First-principles data

PBEsol predicts that a neutral W-on-Co antisite (site 1 of 4) in Nb2WCo9 [P4/mmm] (48-atom cell) has an electronic density of states near the Fermi level (within about 0.4 eV) of 0.939 states/eV per atom.

PBEsol gives a neutral helium interstitial (He_i) in Ga2Zn2Mn3 [C2/m] (28-atom simulation cell) an electronic density of states near the Fermi level (within about 0.4 eV) of 0.650 states/eV per atom, a DOS spin polarization near E_F of -21.44 % and a total spin moment per cell of 31.33 Bohr magnetons.

r2SCAN predicts that a tantalum-on-barium substitution (TaBa) in trigonal BaSi2 [P-3m1] (11.1% Ta doping) has an electronic density of states near the Fermi level (within about 0.4 eV) of 0.407 states/eV per atom.

mBEEF predicts that a neutral oxygen-site vacancy (VO) in InIr2O6 [P-31m] (27-atom simulation cell) has an electronic density of states near the Fermi level (within about 0.4 eV) of 0.504 states/eV per atom, a DOS spin polarization near E_F of -9.50 %, a total spin moment per cell of 3.773 Bohr magnetons and a largest atomic spin magnetic moment of 0.483 Bohr magnetons.

HSE06 gives a neutral silver-site vacancy (VAg) (12-fold site) in Al7Ag5Sr [Cm] (26-atom simulation cell) an electronic density of states near the Fermi level (within about 0.4 eV) of 0.228 states/eV per atom.

rVV10 gives a strontium-on-barium substitution (SrBa) in Zn2BaGeSi [I4mm] (1/5 substitution) an electronic density of states near the Fermi level (within about 0.4 eV) of 0.209 states/eV per atom.

PBEsol gives a neutral B vacancy in Hf3BSe3 [P21/m] (28-atom cell) an electronic density of states near the Fermi level (within about 0.4 eV) of 0.296 states/eV per atom.

HSE06 predicts that a hafnium-on-tungsten substitution (HfW) (next to 4 Ta and 4 W) in W5Ta2 [R-3m] (1/20 substitution) has an electronic density of states near the Fermi level (within about 0.4 eV) of 0.412 states/eV per atom.